Simulation summary

crystal, symmetry, method, computed energy band gap [eV]
Al3GaP2As2, "Amm2, no. 38", HSE06 hybrid DFT, 1.93